Calculated properties

Formula	Space group	Case	Theory	Surface energy [J/m²]
LiSbS$_{2}$	R$\bar{3}$, rhombohedral	(4$\bar{1}$$\bar{3}$2) facet, terminated by a half-occupied layer of Li$_{6}$Sb$_{6}$S$_{10}$ over S	DFT-r2SCAN	0.35
CuAl$_{2}$AsSe$_{2}$	I$\bar{4}$m2, tetragonal	(0 0 1) facet, terminated by a half-occupied layer of Cu over Se	DFT-r2SCAN	0.32
YbNi$_{4}$Cd	F$\bar{4}$3m, cubic	(1 0 0) facet, terminated by a half-occupied layer of Cd over 2 Ni	DFT-r2SCAN	1.80
Ba4RuIr2O10	Cmc21	(010) surface, ending in 2 O over 2 Ba and RuIrO2	DFT-r2SCAN	0.71
NiC$_{6}$N$_{2}$H$_{4}$Br$_{2}$	Pmc2$_{1}$, orthorhombic	(0 1 0) facet, terminated by H (out of HBr) over C (out of 3 C), H, H, 2 C (out of 3 C), Br (out of HBr) and CN	r²SCAN+rVV10	0.18
double perovskite Ba$_{2}$CaTeO$_{6}$	-	(1 1 1) facet, terminated by a half-occupied layer of Ca over Ba	DFT-r2SCAN	1.22
Ag$_{2}$CuP$_{4}$O$_{12}$	C2/c, monoclinic	(0 0 1) facet, terminated by O over O and P	DFT-r2SCAN	0.41
tapiolite FeTa$_{2}$O$_{6}$	-	(1 1 0) facet, terminated by 2 O over O	r²SCAN+U	1.12
BaIrZnGa$_{2}$	P4/mmm, tetragonal	(1 0 1) facet, terminated by a half-occupied layer of ZnGa over BaIrGa	DFT-r2SCAN	1.05
CaBi2RhO6	P21/c	(10-1) surface, ending in 2 O over O	DFT-r2SCAN	0.91
Si(CN$_{2}$)$_{2}$	Pn$\bar{3}$m, cubic	(1 0 0) facet, terminated by a half-occupied layer of Si over 2 N	DFT-r2SCAN	1.56
Li$_{2}$Pt	P6/mmm, hexagonal	(10$\bar{1}$0) facet, terminated by Li over Pt	DFT-r2SCAN	0.79
bixbyite In$_{2}$O$_{3}$	-	(2 0 1) facet, terminated by a half-occupied layer of O over O (out of InO$_{2}$), In, InO (out of InO$_{2}$), a half-occupied layer of O and O	DFT-r2SCAN	1.50
InAlSb2	R3m	(11-20) surface, ending in InAlSb2 over InAlSb2	r²SCAN+rVV10	0.62
InSiSe$_{3}$	C2/m, monoclinic	(2 0 $\bar{1}$) facet, terminated by Se over Se and In	r²SCAN+rVV10	0.17
VRh	Cmmm, orthorhombic	(1 1 0) facet, terminated by V over Rh	DFT-r2SCAN	2.43
BiCuSe2	Pnma	(102) surface, ending in Se over 2 Cu	r²SCAN+rVV10	0.49
Ni2SiO4	Pnma	(010) surface, ending in half a plane of Ni over O	r²SCAN+U	1.54
Sc$_{3}$Rh$_{5}$B$_{2}$	P4/mbm, tetragonal	(1 1 0) facet, terminated by a half-occupied layer of Sc over ScRh$_{2}$	DFT-r2SCAN	2.24
SrFe2P2	I4/mmm	(103) surface, ending in Fe over P	DFT-r2SCAN	0.89
Hf$_{2}$NiP	P2$_{1}$/m, monoclinic	(1 0 0) facet, terminated by P over Hf	DFT-r2SCAN	2.14
CuC$_{4}$N$_{2}$H$_{4}$Cl$_{2}$	C2/m, monoclinic	(2 0 $\bar{1}$) facet, terminated by 2 H over 2 C	r²SCAN+rVV10	0.23
CsFe3(SeO3)2F6	P-3m1	(0001) surface, ending in half a plane of Cs over 3 O	r²SCAN+U	0.25
VSiF6	R-3	(11-20) surface, ending in F over F and F	r²SCAN+U	0.91
La$_{2}$MnGaO$_{6}$	P2$_{1}$/c, monoclinic	(0 1 0) facet, terminated by 2 O over La	r²SCAN+U	1.24
B2 YIr	-	(1 1 1) facet, terminated by a half-occupied layer of Ir over Y	DFT-r2SCAN	1.65
Pd$_{25}$Ge$_{9}$	P$\bar{3}$, trigonal	(0001) facet, terminated by a half-occupied layer of Pd over 3 Pd	DFT-r2SCAN	1.45
Bi4Nb2O11	P-1	(010) surface, ending in BiO over O	DFT-r2SCAN	0.56
Ca$_{3}$BN$_{3}$	P4/mmm, tetragonal	(1 1 0) facet, terminated by Ca$_{3}$BN$_{3}$ over Ca$_{3}$BN$_{3}$	DFT-r2SCAN	0.69
Co$_{7}$Al$_{12}$	P$\bar{1}$, triclinic	(0 1 0) facet, terminated by a half-occupied layer of CoAl$_{2}$ over CoAl	DFT-r2SCAN	1.96
Tb2Al3Si2	C2/m	(11-2) surface, ending in Si over Tb2Al3	DFT-r2SCAN	1.13
In$_{2}$BiAs	I$\bar{4}$2d, tetragonal	(1 1 0) facet, terminated by In over BiAs	r²SCAN+rVV10	0.53